formula	functional	remark	smallest bond length between Hf of the adsorbate and N of the surface [Å]	shortest bond from adsorbate Hf to surface Hf [Å]	smallest bond length between C of the adsorbate and Hf of the surface [Å]	smallest bond length between N of the adsorbate and Hf of the surface [Å]	longest intra-adsorbate C-C bond length [Å]	longest intra-adsorbate Hf-C bond length [Å]
Hf(MeCp)2(NH) adsorbed on Hf/N-terminated HfN(100)	rev-vdW-DF2	an adsorbate's ring lies on the surface, and has nearly left its metal	2.22	3.05	2.39	2.10	1.50	2.52